Task: estimate the PBE result for an InLiSe$_2$(010) slab in Pna2$_1$ (slab thickness = 17.1 Å).
Answer: surface energy 0.3 J/m²